1. AuCuIn$_{2}$ in P$\bar{6}$m2: PBEsol (remark: without LO-TO splitting) maximum zone-center phonon frequency (no LO-TO splitting) 183 1/cm
2. Tl$_{2}$HfCl$_{4}$Br$_{2}$ in C2/m: PET-OMat-S (machine-learned potential) (remark: without LO-TO splitting) maximum zone-center phonon frequency (no LO-TO splitting) 299 1/cm